Calculated properties

Q: What does r²SCAN give for substitutional Mn on the Al sublattice at the Al₃Sc(111)/Si-terminated 3C-SiC(111) coincidence interface (interfacial solute density of one atom per 1.16 nm², 4:13 surface cells in coincidence at 13.9°, SiC side strained by 4.1% and 4.1%) (remark: not checked against measurements; an idealized interface, with no sites tried inside the SiC; the conductor would break within itself first)?
A: The ΔE_FS of a substitutional solute, bulk Al₃Sc site to Al₃Sc fracture surface (negative if bound) is 0.26 eV.